Simulation summary

* rutile SnO2 (space group P42/mnm), +0.75% biaxial strain parallel to (100): rigid-ion Morse (force field) min. optical phonon freq. at Γ (imag. as negative) 171.1 cm^-1
* SrPtSeO6 (space group P312), on the lattice of SrPtWO6: GGA-PBEsol min. optical phonon freq. at Γ (imag. as negative) 112.1 cm^-1, mean clamped-ion dielectric constant 5.135, static refractive index n(0) averaged over directions 2.266, birefringence n∥ − n⊥ relative to the optic axis -0.640
* hexagonal MgGeS2 (space group P63mc): rVV10 min. optical phonon freq. at Γ (imag. as negative) 19.59 cm^-1
* tetragonal Rh2IrSb (space group I4/mmm), fixed Rh2CoSb cell: SevenNet-l3i5 (machine-learned potential) min. optical phonon freq. at Γ (imag. as negative) 86.25 cm^-1